tetragonal Al2AgCuSe4 [I-4, tetragonal] by WC (remark: doubtful: it includes the strain energy of another functional's geometry) -> formation energy referenced to the I-42d phases of AgAlSe2 and CuAlSe2 7.623 meV per atom